According to HISS, Rb3KAg2P2 (Pm) has a calculated maximum gap around the Fermi energy of 1.968 eV and a calculated energy separation between the highest filled and lowest empty states of 1.968 eV. According to sX-LDA, a phosphorus atom occupying a nitrogen lattice site in Sr$_{2}$H$_{3}$NO$_{6}$ (P$\bar{6}$2m) (25% P doping) has a calculated maximum gap around the Fermi energy of 4.627 eV and a calculated energy separation between the highest filled and lowest empty states of 4.627 eV.